First-principles data

Pt5AgP (P4/mmm) / r2SCAN meta-GGA / G: 57.0 GPa / elastic modulus (E): 158 GPa / Poisson ratio: 0.38 / density ρ: 17 g/cm3 / bulk modulus: 221 GPa / universal anisotropic index: 1.2
Ga5P3Te2S (Pmm2) / r2SCAN meta-GGA / single-crystal elastic constant C44: 40.2 GPa / single-crystal elastic constant C55: 48.1 GPa / single-crystal elastic constant C66: 19.5 GPa
CrCo2GaC (P4/mmm) / r2SCAN meta-GGA / local magnetic moment on Cr: 1.61 μB / local magnetic moment on Co: 0.96 μB / local magnetic moment on Ga: -0.09 μB / local magnetic moment on C: -0.10 μB
Ca2TiPt4Ge3 (P-4m2) / r2SCAN meta-GGA / Ti NQCC (absolute value): 4.71 MHz / highest NQR transition frequency for Ti: 1.01 MHz